With MS2, we obtain for the (0001) facet of ScAl2Si2 in P-3m1, no. 164 (18.5 Å thick film) a DOS within ~0.2 eV of EF of 0.425 states/eV per atom. Calculations on cadmium incorporated on the indium sublattice in LaAgInGa in F-43m, no. 216 (6.25% Cd-doped) with r²SCAN (remark: doubtful: the k-mesh, or the interpolation on it, may be too coarse) yield an average distance from the dopant site to its 8 nearest neighbors of 3.033 Å. With HSE, we obtain for the (100) surface of K2CuVS4 in Fddd (5.3 Å film) an electron affinity (EA) of 3.1 eV. With r²SCAN, we obtain for the (11-20) facet of KScSe2 in R3m, no. 160 (17.7 Å thick film) a γ_surf of 0.5 J/m2. Calculations on zinc incorporated on the gold sublattice in a sheet of Au2BrI (12.5% Zn-doped) with WC (remark: doubtful) yield a work function Φ of 3.9 eV. With LDA, we obtain for cadmium incorporated on the indium sublattice in antiperovskite La3InO (1 of 8 replaced) a DOS within ~0.4 eV of EF of 0.734 states/eV per atom. With vdW-DF3-opt1, we obtain for the neutral niobium vacancy (site 1 of 3) in Ti4Nb3 in P21/m, no. 11 (28-atom simulation cell) a DOS within ~0.4 eV of EF of 1.517 states/eV per atom. Calculations on Fe2Rh8Zn2SnPb3 in I4/mmm, no. 139 with r²SCAN yield a net magnetization of 0.5 Bohr magnetons per atom. With GGA-PBEsol, we obtain for Ti2TaNb3Mn6 in I4mm, no. 107 (remark: doubtful) a maximum local spin moment of 0.131 μ_B. With HSE, we obtain for the neutral magnesium vacancy (12-fold site) in Ba2Mg17 in R-3m, no. 166 (38-atom supercell, Ba-rich conditions) (remark: doubtful: it includes the strain energy of another functional's geometry) a formation energy E_f of 1.0 eV. With optB88-vdW, we obtain for the (11-20) facet of Sc2SnN in P63/mmc, no. 194 (8.2 Å thick film) a work function Φ of 3.5 eV. Calculations on the (110) facet of MgY2 in P4/mmm, no. 123 (10.3 Å thick film) with WC yield a work function Φ of 2.5 eV. Calculations on ZrNbNO3 in P21, no. 4 with WC (remark: doubtful) yield a CBM effective mass of 2.10 m₀. Calculations on CaPbGeO4 in Fdd2, no. 43 with optB86b-vdW yield a ΔHf of -2.2 eV atom⁻¹. Calculations on the (0001) facet of hcp Ba (14.2 Å thick film) with LDA yield a work function Φ of 2.6 eV. Experiment gives Ba (bcc, Im-3m) a work function of 2.5 eV (photoelectric). With GGA-PBEsol, we obtain for WCoPt in Imm2, no. 44 a V/N of 13 Å^3/atom. With HSE, we obtain for CdZn6S7 in R3m, no. 160 a calculated largest gap near EF of 2.764 eV and a calculated electronic gap between occupied and empty levels of 2.764 eV. Calculations on the (110) facet of ErAg2In in Fm-3m, no. 225 (4.9 Å thick film) with r²SCAN yield a net magnetization of 0.7 Bohr magnetons per atom. With HSE, we obtain for the (100) surface of SrIrGe3 in I4mm (13.3 Å film) (remark: doubtful: it includes the strain energy of another functional's geometry) a γ_surf of 1.0 J/m2. With AM05, we obtain for PbZn3SSe3 in Pmm2, no. 25 (remark: doubtful: it includes the strain energy of another functional's geometry) a ΔHf of -0.5 eV atom⁻¹. With r2SCAN+D4+SOC, we obtain for selenium incorporated on the tellurium sublattice in BeTe in R-3m, no. 166 (1 of 26 replaced) (remark: doubtful: it includes the strain energy of another functional's geometry) a substitutional energy of -0.9 eV. Calculations on Ga substituting for Sn in LiScPdSn in F-43m (1 in 8) with GGA-PBEsol yield a substitutional energy of 0.6 eV. With GGA-PBEsol, we obtain for La5CoAu2 in Pbam, no. 55 a V/N of 28 Å^3/atom. With HSE, we obtain for phosphorus incorporated on the tellurium sublattice in Cu2HgGeS3Te in Cm, no. 8 (1 of 4 replaced) a calculated largest gap near EF of 0.865 eV.